Computed values

1. gas-phase dissociative ionization e⁻ + Si(OH)2(OEt) → Si(OH)(OEt)⁺ + OH + 2 e⁻: r2SCAN-D4//ωB97X-D3(BJ) (remark: not checked against measurements) thermochemical onset at 0 K 11.93 eV
2. gaseous TaF4(OSiMe3), name: tetrafluoro(trimethylsiloxo)tantalum: ωB97M-V//ωB97X-D3(BJ) (remark: not checked against measurements) vertical ionisation energy (VIE) 11.10 eV, adiabatic ionization energy (rearranged cation) 9.62 eV, EA (adiabatic) 0.81 eV, vertical photodetachment energy of the anion 2.24 eV
3. [Ni(H2PO2)(H2O)5]⁺(aq), octahedral, triplet, ligand bound by 1 O; ligand, in any protonation state: hypophosphite: ωB97M-V/SMD//B3LYP-D4 with no outer waters Ni–ligand Wiberg bond order (O donor) 0.20, lowest Ni–OH2 Wiberg bond index 0.15, largest Ni–O(water) Wiberg bond index 0.17
4. the gas-phase dissociative ionization e⁻ + Ta(NH2)4 → Ta(NH2)3⁺ + NH2 + 2 e⁻: B2GP-PLYP-D3(BJ)//ωB97X-D3(BJ) (remark: not checked against measurements) thermochemical onset at 0 K 9.52 eV
5. reaction Mo(acac)* → Mo(CH3C(O)CHC(CH2)O)* + H* on Mo(321), acac: acetylacetonate: RPBE//rev-vdW-DF2 activation energy from the adsorbed reactant 0.46 eV
6. single-silanol-terminated (101) surface of α-cristobalite SiO2 with a hydroxyl density of 4.9 nm⁻², etch step (*O)3SiF + MeOH(g) → (*O)2SiF(OCH3) + *OH (MeOH breaking the Si-O back bond), 1.63 nm² slab model: r2SCAN+rVV10 (remark: this method missed its lab check on barriers; a higher saddle may lie on the way) forward barrier from the adsorbed state 1.53 eV, TS energy relative to isolated reactants 0.77 eV, energy barrier for the reverse reaction 0.43 eV
7. Ag (Fm-3m, No. 225), free-standing (111) nanofilm (thickness 4.03 nm), d = 17 ML, current parallel to [1-21], T = 300 K: PBEsol + non-self-consistent spin-orbit coupling on rescaled r2SCAN geometries (remark: not checked against measurements) ballistic electrical conductance per unit transverse length 43.7 G₀/nm, ballistic conductance per unit cross-sectional area 0.850 ×10¹⁵ S/m², ballistic conductance per area normalized to the bulk value 0.960, electrical conductivity normalized to the bulk value for the same constant relaxation time 0.934
8. CH3C(CH2)OH* → CH3C(CH)OH* + H* on Ru(0001): rev-vdW-DF2 (remark: this method missed its lab check) activation energy from the adsorbed reactant 0.23 eV, transition-state energy referenced to the vapor-phase reactant -1.33 eV
9. zinc-blende InP (F-43m), interstitial Cr, with the pure elements as reservoirs: rev-vdW-DF2 with HSE06 band edges (remark: a lower state may be missing; not checked against measurements) ΔHf (EF = E_VBM + Eg/2) 1.67 eV, most stable charge state with the Fermi level at midgap 1 e
10. Pca2₁ HfO2 with 3.12% Mg on cation sites, compensated by vacancies on 1.56% of O sites, biaxially strained (+3%) (001) film, one Hf31MgO63 special quasi-random supercell, monodomain state, direction 1 the long axis and direction 3 the polar axis, with P measured from fluorite: r2SCAN+rVV10 (remark: not checked against measurements) elastic stiffness constant C11 155 GPa, elastic stiffness constant C22 348 GPa, elastic stiffness constant C33 344 GPa, elastic stiffness constant C23 96 GPa, elastic stiffness constant C13 38 GPa, elastic stiffness constant C12 25 GPa
11. TiO2 (anatase, 8 f.u.) with Ta on 1 of the Ti sites and N on 1 of the O sites, stress-free Cm phase, most stable arrangement tested, ideal anatase frame with a ≤ b: DFT-PBEsol (remark: the same calculation in r2SCAN+rVV10 missed its lab check) soft TO mode frequency for E ∥ a 236 1/cm, soft-mode frequency (E ∥ b) 117 1/cm, c-axis soft-mode frequency 312 1/cm, Δε_soft/ε_ion along a 0.57, relative weight of the soft mode in the phonon part of the permittivity (E ∥ b) 0.11, soft-mode fraction of the ionic dielectric constant along c 0.52
12. Pt7Cu (Fm-3m, No. 225), after r2SCAN structural relaxation: LAK ρλ at constant λ 5.12 ×10⁻¹⁶ Ω m²
13. reaction AlH2(iPr-amd)* → AlH(iPr-amd)* + H* on Al/Co-terminated CoAl(110), iPr-amd: N,N'-diisopropylacetamidinate: harmonic transition-state theory on r2SCAN+rVV10//rev-vdW-DF2 (remark: the same calculation in rev-vdW-DF2 missed its lab check on barriers; the slab's lower magnetic state isn't used) common logarithm of the rate constant of the back reaction in s⁻¹ per site, at 300 °C and unit coverages 12.4, log10 of the reactive sticking coefficient at 300 °C 0.0
14. ZnInGaO4 (R3m), Ca on In's site, ordered model, charge -1, no free-carrier scattering, 1e20 defects/cm³, averaged over directions: r2SCAN + T-matrix and Boltzmann transport (remark: this method missed its lab check on dopants that give free carriers; the defect's scattering is probably a little low; the real, disordered material conducts heat much less well) lattice thermal conductivity κL at 300 K including only the force-constant perturbation of the defect 23.4 W/m·K
15. wurtzite-type ZnO with cadmium substituted on 41.7% of the cation sites, cell relaxed to zero stress, single Zn28Cd20O48 SQS, lowest-energy polarization inversion path found with no imposed uniformity, 48 f.u.: DFT-PBEsol (remark: not checked against measurements) activation barrier for ferroelectric switching 47.7 meV per formula unit
16. HCl adsorbed on Si-terminated TiSi(210) (axes b < c < a): optB88-vdW//rev-vdW-DF2 (remark: the same calculation in rev-vdW-DF2 missed its lab check on binding energies) harmonic Gibbs free energy of adsorption at 10 Pa and 200 °C 0.53 eV, harmonic Gibbs free energy of adsorption at 10 Pa and 300 °C 0.73 eV, harmonic Gibbs free energy of adsorption at 10 Pa and 400 °C 0.93 eV
17. clean copper (111) surface, HfCl4 adsorbed on a full inhibitor layer of 1,3-dimethylimidazol-2-ylidene (bound by IMe → C5H7N2* + ½ H2; 3.4 per nm²), slab cell with a surface area of 1.48 nm²: optB88-vdW//r2SCAN+rVV10 (remark: not checked against measurements; the adsorbed precursor has a lower state, perhaps behind a barrier) non-dissociative adsorption energy (negative if bound) -0.80 eV
18. 4H-SiC(0001), with one H on each top Si atom, etch step (*C)3SiF + HF(g) + H2O(g) → (*C)2SiF2 + *CH + H2O(g) (HF breaking the Si-C back bond, with H2O as the proton's relay), 0.98 nm² cell: RPBE//r2SCAN+rVV10 (remark: r2SCAN+rVV10 missed its lab check on barriers; on the hexagonally stacked one of this polytype's two terraces; the saddle covers only part of the step) forward barrier from the adsorbed state 3.55 eV, TS energy relative to isolated reactants 3.19 eV, backward barrier from the surface-bound products 1.78 eV, effective barrier (largest energy rise from an earlier to a later state along the pathway, including desorption) 3.65 eV
19. unsupported 3-cation-layer HfO2 (101) slab cleaved from the tetragonal P42/nmc phase, reference cell for hkl: 3.6 × 3.6 × 5.2 Å, adsorbate loading per face: 4 H2O per 45 Å²: LDA on r2SCAN+rVV10 geometries (remark: not checked against measurements) bulk energy of the parent phase with respect to monoclinic P21/c bulk 114.6 meV per cation
20. m-ZrO2, Re_Zr center, total spin moment of 1 μB in the -2 charge state and 0 μB in the -3 charge state: HISS (remark: one charge is never the lowest (negative U); the spin is unsure; this method missed its lab check) transition level ε(2-/3-) measured from the VBM 5.72 eV, transition level ε(2-/3-) measured down from the CBM 0.41 eV
21. CFC(O)O* → CC(O)O* + F* on Rh(211): rev-vdW-DF2 (remark: this method missed its lab check) activation energy from the adsorbed reactant 0.58 eV
22. the reaction Ir(C2H4)2(Cp)* + O* → Ir(cyclo[CCHCHCHCH])(C2H4)2* + OH* on Ir(111): rev-vdW-DF2 (remark: a lower path, on which other bonds change too, may exist) r(C···H) of the scissile bond in the transition structure 1.35 Å, H-O bond length in the transition state (forming bond) 1.84 Å, modulus of the imaginary harmonic frequency of the transition structure on a rigid slab 190 1/cm, q_ads(TS), net Bader charge -0.39 e, zero-point vibrational energy correction to the forward reaction barrier -0.07 eV
23. slab model of the orthorhombic Pca21 Hf0.5Zr0.5O2 (010) surface (free-standing, 6 cation layers), polar axis: c, ordering: alternate Hf and Zr planes, adsorbate loading per face: 4 H2O per 27 Å²: one-shot HSE06 on r2SCAN+rVV10 orbitals and geometries (remark: not checked against measurements; some molecules are loosely bound and turn easily; sensitive to the arrangement of H; the k-mesh can miss a band edge) average bulk-based EA of the two surfaces 2.73 eV
24. sapphire (Al2O3), Fe_i center, charge -1, spin 1/2, about C1 symmetry, nucleus: Al with 4 O at 1.78 to 2.20 Å and 1 Fe at 2.14 Å, 2.14 Å from the atom with the most spin: r2SCAN on HSE06 geometries (remark: this charge is never the stable one) ²⁷Al quadrupolar coupling constant -19.0 MHz, N↑ − N↓ in the atom's Voronoi cell -0.065 electrons
25. a shorted capacitor of wurtzite AlN (0001) between Ir(110) electrodes, 8 cation planes thick, fcc Ir strained to fit the film, abrupt single-domain model: LDA on r2SCAN+rVV10 geometries (remark: the same calculation in r2SCAN+rVV10 missed its lab check; includes any change in the interface's bonding) n-type SBH difference between polarization states (away from minus toward the electrode) 0.49 eV
26. one Ag atom on free-standing pristine monolayer 1H-MoS2: rev-vdW-DF2 on r2SCAN+rVV10 geometries (remark: the same calculation in r2SCAN+rVV10 missed its lab check) maximum binding energy over all sites, relative to the free atom (positive = bound) 0.71 eV, transition-state energy for penetration relative to the free atom 5.70 eV
27. elementary step cyclo[C(CH3)(SiH)CHCHCHCH]* → C5H4Me* + SiH* on the silicon-terminated PtSi(011) surface (cell with b < a < c): RPBE//rev-vdW-DF2 (remark: not checked against measurements) energy of reaction with all species adsorbed separately -0.04 eV
28. perovskite SrTiO3 with 1 Sc for Ti and 1 F for O in 8 formula units, lowest arrangement found, stress-free, space group Cm, pseudocubic axes a ≤ b ≤ c: DFT-PBEsol (remark: not checked against measurements) a-axis length 3.910 Å, cell parameter along the b axis 3.910 Å, lattice constant c 3.924 Å, cell volume divided by the number of formula units 59.98 Å3, average bond angle at anions shared by neighboring octahedra 168.2 degrees, largest cell-angle deviation Δθ_max from 90° 0.2 degrees
29. Si, Fe_Si center, charge 0, spin 2, about Cs symmetry, nucleus: Si with 4 Si at 2.35 to 2.36 Å, 5.94 Å from the atom with the most spin, mean of 2 alike: hybrid DFT (HSE06) (remark: the isotropic part lacks core polarization) eigenvalue of A(²⁹Si) closest to zero -2.92 MHz, ²⁹Si A-tensor principal component of second-largest magnitude -3.03 MHz, ²⁹Si principal hyperfine coupling constant of largest magnitude -4.99 MHz
30. one Kr atom on free-standing monolayer h-BN with a six-atom hole (one ring) whose 6 rim atoms each carry one H: r2SCAN+rVV10 (remark: r2SCAN+rVV10 missed its lab check on the few such cases measured) potential energy at the permeation saddle point relative to infinite gas–sheet separation 2.12 eV, physisorption energy (negative if bound) -0.136 eV, permeation barrier height E(TS) − E(physisorbed) 2.26 eV
31. neutral Be atom interacting with a neutral Cr atom in vacuum, lowest state identified, negative values mean the chromium end is negative: scalar-relativistic r2SCAN dipole moment at a separation of 0.07 Å 1.52 D, dipole moment at a separation of 0.1 Å 1.52 D, dipole moment at a separation of 0.125 Å 2.48 D, dipole moment at a separation of 0.15 Å 2.48 D, dipole moment at a separation of 0.2 Å 2.34 D, dipole moment at a separation of 0.25 Å 2.21 D
32. a-In–Ga–Zn–O with cation ratio In:Ga:Zn = 1:3:6, Zn atom (bonded to 4 O at 1.87 to 2.11 Å), pristine structure from quench run 4: LAK on r2SCAN geometries (remark: such values missed their lab check; a learned potential made the glass) ⁶⁷Zn quadrupolar coupling constant C_Q -30.0 MHz